Calculated properties

| formula | space group | functional | result |
|---|---|---|---|
| Y[B(OH)₄](SO₄)·2H₂O | P1̄, No. 2 | HSE06 | theoretical E_g^dir 7.66 eV; theoretical fundamental gap including spin–orbit effects 7.50 eV |
| Al₄AuCu₁₅ | P4/mmm, No. 123 | r²SCAN | ε_2^inter(0.5 eV) 73; ε_2^inter(0.75 eV) 25; ε_2^inter(1 eV) 14; ε_2^inter(1.25 eV) 14; ε_2^inter(1.5 eV) 7.2; ε_2^inter(2 eV) 3.7 |
| ternary skutterudite Ge₃Ir₂S₃ | R3̄, No. 148 | r²SCAN | bandgap pressure coefficient α_P -11.4 meV/GPa; theoretical bandgap volume deformation potential α_V 1.53 eV; bulk modulus 134 GPa |
| Mn₂KCs₃Cl₈ | P3̄m1, No. 164 | r²SCAN+U+rVV10 | average partial charge on cesium by Bader partitioning 0.89 e; average partial charge on potassium by Bader partitioning 0.84 e; average partial charge on manganese by Bader partitioning 1.40 e; average partial charge on chlorine by Bader partitioning -0.79 e |
| BiLa₂Tl₃Se₆ | C2/m, No. 12 | r²SCAN shifted to the HSE06 gap+SOC | refractive index at 15° from [001] at a wavelength of 589 nm 4.00; refractive index for 589 nm light polarised at an angle of 33° to the a-axis 4.05; n (E ∥ b, λ = 589 nm) 4.06 |
| Cu₁₀Ni₂Ca | Fmmm, No. 69 | r²SCAN | ε_2^inter(0.5 eV) 89; ε_2^inter(0.75 eV) 51; ε_2^inter(1 eV) 35; ε_2^inter(1.25 eV) 28; ε_2^inter(1.5 eV) 21; ε_2^inter(2 eV) 15 |
| VCsOCl₄ | C2, No. 5 | r²SCAN+rVV10 | electric field gradient V_zz at Cs 2.68 ×10²¹ V/m²; asymmetry parameter of the electric field gradient at Cs 0.25; magnitude of the Cs quadrupole coupling constant 0.222 MHz; highest nuclear quadrupole resonance frequency of cesium 0.047 MHz; electric field gradient V_zz at V 2.13 ×10²¹ V/m²; asymmetry parameter of the electric field gradient at V 0.69 |
| CaRuPdSi2 | I-4m2 | r²SCAN | width of the hyperbolic region 0.00 eV; mean imaginary part of the interband dielectric function from 800 to 2500 nm 26 |
| Y3Ir2Ga7 | Cmmm | r²SCAN | cell volume per atom 19.3 Å^3/atom |
| ZnPtCa₂ | P4/mmm, No. 123 | r²SCAN | minimum Ca–Pt interatomic distance 3.01 Å; minimum Ca–Zn interatomic distance 3.14 Å |
| Cu₂PtMg₆ | Immm, No. 71 | r²SCAN | Pt 5d projected DOS at the Fermi level (states/eV per Pt atom) 0.19; Cu 3d projected DOS at the Fermi level (states/eV per Cu atom) 0.061 |
| DyKP₄O₁₂ | C2/c, No. 15 | r²SCAN | hole effective mass m_h* at 3° from [001] 3.3 mₑ; hole effective mass at 3° from the normal to the bc plane 31 mₑ |